| Compound | Space group | Case | Theory | Remark | Result |
|---|---|---|---|---|---|
| AlN(10$\bar{1}$0) terminated by Al–NH$_{2}$ and N–H groups (one per surface Al and N, respectively) | - | reaction N-H* + N-Ti(NH2)3* → (N)2Ti(NH2)2* + NH3 (condensation; following N-H* + TiCl4 → N-TiCl3* + HCl and then N-TiCl3* + NH3 → N-TiCl2(NH2)* + HCl and then N-TiCl2(NH2)* + NH3 → N-TiCl(NH2)2* + HCl and then N-TiCl(NH2)2* + NH3 → N-Ti(NH2)3* + HCl; the grafted Ti is bonded to one NH and one NH2 of the surface), in-plane supercell area of 0.93 nm² | transition-state theory on rev-vdW-DF2//r2SCAN+rVV10 | not checked against measurements; the products lie above the transition state | log₁₀(k/s⁻¹) for barrier crossing at 100 °C 7.5; log₁₀(k/s⁻¹) for barrier crossing at 200 °C 8.4; log₁₀(k/s⁻¹) for barrier crossing at 300 °C 9.0; log₁₀(k/s⁻¹) for barrier crossing at 400 °C 9.4 |
| ordered Hf$_{0.5}$Zr$_{0.5}$O$_{2}$ | No. 7 | silicon–vacancy complex (SiHf–VO), polar orthorhombic phase, Hf and Zr in alternate (001) planes, charge +1, spin 1/2, on the O site with 2 Hf and 2 Zr at a mean 2.19 Å, about C1 symmetry, nucleus: Hf with 6 O at 2.02 to 2.28 Å, with the most spin | r2SCAN on HSE06 geometries | hardly checked against measurements for such a metal; this charge is never the stable one; the isotropic part lacks core polarization | A$_{iso}$(¹⁷⁷Hf) 131 MHz; ¹⁷⁷Hf dipolar HFC A$_{dip}$ (A∥ = A$_{iso}$ + 2A_dip) 9.94 MHz |
| amorphous In-Zn-O with In:Zn = 5:1 | - | O atom (bonded to 4 In; 3.46 Å from the defect) at an O vacancy (charge 0; the missing O was bonded to 4 In; nearest metals In at 1.9 Å, In at 1.9 Å, In at 2.3 Å, In at 2.4 Å and In at 3.8 Å) | r²SCAN | such values missed their lab check; a learned potential made the glass; it may ionize in a larger cell | ¹⁷O QCC (C_Q) 2.80 MHz; electric-field-gradient (EFG) asymmetry η 0.16 |
| amorphous HfO2 on amorphous InGa3Zn2O8 | - | In atom (bonded to 4 O at 2.02 to 2.15 Å; 2.9 Å from the defect's centre; 2.5 Å into the amorphous InGa3Zn2O8 from the interface) at an O vacancy with added N (charge +4; spin moment 1 μB; at the interface) in a stack | HSE06 ΔSCF | atoms' shifts narrowly missed their lab check; one small model of the interface; the mean of any spin-split line; includes a wider rearrangement of the stack; atoms move off their sites | ΔE$_{B}$(In 3d) relative to the same atom in the defect-free system 0.72 eV |
| reaction cyclo[C(CH3)(NCH3)N(CH3)Si]* → SiC(CH3)(NCH3)2* on Ni/Si-terminated NiSi(010) (axes b < a < c) | - | - | optB88-vdW//rev-vdW-DF2 | the same calculation in rev-vdW-DF2 missed its lab check; a bond is so stretched that an adsorbate may be little more than its pieces; the barrier may be far too high, as the path may not begin at the reactant's lowest pose | activation barrier relative to the adsorbed reactant 0.52 eV |
| monoclinic O$_{2}$Zr | - | fluorine–nitrogen complex (FO–NO), charge +1, spin 1/2, on the O site with 3 Zr at a mean 2.09 Å and the O site with 3 Zr at a mean 2.09 Å, about C1 symmetry, nucleus: N with 3 Zr at 2.13 to 2.20 Å, part of the defect and with the most spin | r2SCAN on HSE06 geometries | this charge is never the stable one; in a test radical the isotropic part was over 25% off the all-electron value | ¹⁴N isotropic hyperfine coupling constant 40.5 MHz; ¹⁴N anisotropic hyperfine constant b (A∥ = a + 2b) 36.2 MHz |
| α-Al2O3 | R-3c | Zn on Al's site next to Zn on Al's site, charge -1, spin 1/2, about C1 symmetry, nucleus: O with 2 Al at 1.86 to 1.96 Å and 2 Zn at 1.96 to 2.08 Å, with the most spin | DD-PBE0 on HSE06 geometries | HSE06, which gave the structure, may spread the hole too far | isotropic ¹⁷O HFCC -39.3 MHz; ¹⁷O dipolar hyperfine coupling T (A∥ = a$_{iso}$ + 2T) -89.7 MHz; quadrupolar coupling constant χ of oxygen-17 -11.6 MHz; net spin within the atom's Voronoi cell 0.547 electrons |
| O$_{2}$Si | No. 92 | decohesion between adjacent (001) planes, α-cristobalite structure, cut between atomic planes 0.79 Å apart, with O outermost on both sides | r²SCAN | - | tensile stress across the cleavage plane when rigidly opened by 0.15 Å 30.4 GPa; tensile stress across the cleavage plane when rigidly opened by 0.3 Å 44.8 GPa; tensile stress across the cleavage plane when rigidly opened by 0.45 Å 49.2 GPa; tensile stress across the cleavage plane when rigidly opened by 0.6 Å 47.8 GPa; tensile stress across the cleavage plane when rigidly opened by 0.8 Å 41.7 GPa; tensile stress across the cleavage plane when rigidly opened by 1.05 Å 32.0 GPa |
| wurtzite GaN | P63mc | Li on Ga's site next to interstitial Li, charge +1, spin 1, about Cs symmetry, nucleus: N with 3 Ga at 1.94 to 1.98 Å and 1 Li at 1.96 Å, with the most spin, mean of 2 alike | PBEsol on HSE06 geometries | - | ¹⁴N isotropic hyperfine coupling constant 6.30 MHz; ¹⁴N anisotropic hyperfine constant b (A∥ = a + 2b) 10.2 MHz; ¹⁴N nuclear quadrupole coupling constant 1.24 MHz; net spin within the atom's Voronoi cell 0.454 electrons |
| clean RuAl(110) | - | C atom (bonded to 2 H, C and Ru, and to Ru of the surface) of intact adsorbed (2,4-dimethylpentadienyl)(ethylcyclopentadienyl)ruthenium, at a coverage of 1.00/nm² | r2SCAN ΔSCF on r2SCAN+rVV10 geometries | not checked against measurements; partly dissociated, with a bond stretched by over 18% | core-level C 1s binding-energy shift (relative to C bonded to 2 H, C and Ru in gaseous Ru(EtCp)(dmpd), after adding the adsorbate-free surface's work function) -0.06 eV; initial-state part of the C 1s shift (relative to C bonded to 2 H, C and Ru in gaseous Ru(EtCp)(dmpd), after adding the adsorbate-free surface's work function) 2.21 eV; final-state (screening) part of the C 1s shift (relative to C bonded to 2 H, C and Ru in gaseous Ru(EtCp)(dmpd), after adding the adsorbate-free surface's work function) -2.27 eV |
| MoF$_{5}$ on the Si-terminated (110) surface of Mo$_{3}$Si precovered with 5.2 I/nm² | - | in-plane cell area 1.35 nm² | RPBE//rev-vdW-DF2 | the same calculation in rev-vdW-DF2 missed its lab check on clean surfaces | E$_{ads}$ (negative if bound) -0.15 eV |
| interstitial O at the Σ5 (310)[001] symmetric tilt grain boundary in bcc Mo | - | oxygen at an areal density of one atom per 0.31 nm² of interface, tensile loading normal to the interface at 0 K, transverse lattice held constant, 52-site bicrystal with a minimum width of 5.2 Å and interfaces 13 Å apart, strain based on the impurity-free bicrystal's length | r²SCAN | a rearranged structure's, as it gave way in part first, so it may depend much on the loading steps | distance between the Mo-O neighbours that the load stretches most (at the highest stress) 3.67 Å; radius of the largest void, to the nearest nucleus, at the highest stress 2.3 Å; largest in-plane relative displacement of adjacent atoms at the maximum stress 1.0 Å |
| TS for O penetration into the Al/Ir-terminated IrAl(110) surface | - | O overlayer of areal density 5.9 nm⁻² (3 atoms per cell), most weakly held atom between its optimal sites on the surface and no more than 2.15 Å beneath it, remainder left adsorbed | rev-vdW-DF2 | rough, as the saddle is mainly a motion of other atoms; the saddle leads to a state with another adatom moved | O vibrational frequency (lower of two transverse modes, frozen lattice) 439 cm^-1; larger of the two oxygen normal-mode frequencies transverse to the reaction path with the host immobilized 532 cm^-1 |
| amorphous Ga-Zn-O with Ga:Zn = 5:1 | - | O atom (of a hydroxyl; neighbours Ga at 1.92 Å (which has 5 O), Ga at 1.94 Å (4 O); H at 0.988 Å; 0.99 Å from the defect) at an O vacancy holding two H (charge +2; as one H on metal and a hydroxyl; the missing O was bonded to 3 Ga; nearest metals Ga at 1.9 Å, Ga at 2.0 Å, Ga at 2.1 Å, Zn at 3.0 Å and Ga at 3.1 Å) | r2SCAN ΔSCF | a learned potential made the glass; without the cell's charged background, about 0.2 eV higher per unit of positive charge | O 1s chemical shift in binding energy, referenced to the average of all O sites in the defect-free film 1.17 eV |
| GaN:Ca,Hf (16.7 and 16.7 cat%, respectively), layered hexagonal structure with the layers fixed flat | - | pinned to the wurtzite polymorph's (0001) surface mesh, biaxial in-plane strain of -2%, cation disorder from a single Ga$_{32}$Ca$_{8}$Hf$_{8}$N$_{48}$ SQS | GGA-PBEsol | not checked against measurements | energy relative to the wurtzite film 393.3 meV per formula unit |
| Si$_{2}$Cl$_{6}$ adsorbed on Si-terminated IrSi(011) (b < a < c) precovered with 7.6 Si nm⁻² | - | in-plane cell area 1.57 nm² | RPBE//rev-vdW-DF2 | the same calculation in rev-vdW-DF2 missed its lab check on clean surfaces | E$_{ads}$ (negative if bound) 0.50 eV; weakening of adsorption relative to the clean surface (positive if weaker) 0.09 eV |